Simulation summary

With PBE+U, we obtain for Li4VO4F (Cc) a largest spin moment on one atom of 0.000 μB.